Calculated properties

With r2SCAN+rVV10, we obtain for the reaction [C6H6N]* + MoO2Cl2 → Cl* + [C6H6N]MoO2Cl at a full inhibitor layer of aniline (bound by aniline + OH* → C6H6N* + H2O; 3.4 per nm²), less one molecule per cell, on amorphous SiO2 surface bearing 4.1 OH groups per nm² (in-plane cell area 1.45 nm²) (remark: one patch of a glass that a learned potential made; the slab has a lower form) a reacting Mo-N distance at the transition state of 2.04 Å, a reacting Cl-Si distance at the transition state of 2.14 Å, a reacting Mo-Cl distance at the transition state of 2.96 Å and a reacting N-Si distance at the transition state of 2.58 Å.
With r2SCAN+rVV10, we obtain for the reaction N-H* + MoO2Cl2 → N-MoO2Cl* + HCl at a full inhibitor layer of pivalic acid (bound by tBuCOOH + NH2* → C5H9O2* + NH3; 3.4 per nm²), less one molecule per cell, on amorphous Si3N4 with 4.3 NH2 and 4.3 NH per nm² (1.16 nm² cell) (remark: one patch of a glass that a learned potential made; the slab has a lower form) a reacting Mo-N distance at the transition state (shorter of two) of 2.11 Å, a reacting Mo-N distance at the transition state (longer of two) of 2.26 Å, a reacting N-H distance at the transition state of 1.58 Å, a reacting Mo-Cl distance at the transition state of 3.56 Å and a reacting H-Cl distance at the transition state of 1.41 Å.
With r2SCAN+rVV10, we obtain for the reaction Mo(NMe2)4 → Mo(NMe2)3* + NMe2* (Mo(NMe2)4 = tetrakis(dimethylamido)molybdenum) at a full inhibitor layer of (dimethylamino)trimethylsilane (bound by SiMe3(NMe2) → SiC5H14N* + ½ H2; 2.0 per nm²) on bare W(110) (1.48 nm² cell) (remark: the inhibitors move aside, over an unknown barrier) a reacting Mo-N distance at the transition state of 2.74 Å and a reacting N-W distance at the transition state of 3.37 Å.
With r2SCAN+rVV10, we obtain for the reaction [C6H6N]* + MoCl5 → Cl* + [C6H6N]MoCl4 at a full inhibitor layer of aniline (bound by aniline + OH* → C6H6N* + H2O; 3.9 per nm²), less one molecule per cell, on amorphous Ta2O5 surface bearing 4.7 OH groups per nm² (in-plane cell area 1.27 nm²) (remark: an unconfirmed saddle; one patch of a glass that a learned potential made; the slab has a lower form) a reacting Mo-N distance at the transition state of 2.74 Å, a reacting Cl-Ta distance at the transition state of 2.65 Å, a reacting Mo-Cl distance at the transition state of 2.44 Å and a reacting N-Ta distance at the transition state of 2.08 Å.
Calculations on the reaction [C4H4N]* + MoCl5 → Cl* + [C4H4N]MoCl4* at a full inhibitor layer of pyrrole (bound by pyrrole → C4H4N* + ½ H2; 4.6 per nm²) on clean Mo(110) (in-plane cell area 1.54 nm²) with r2SCAN+rVV10 (remark: an unconfirmed saddle) yield a reacting Mo-N distance at the transition state (shorter of two) of 2.20 Å, a reacting Mo-N distance at the transition state (longer of two) of 2.31 Å, a reacting Mo-Cl distance at the transition state (shorter of two) of 2.52 Å and a reacting Mo-Cl distance at the transition state (longer of two) of 3.41 Å.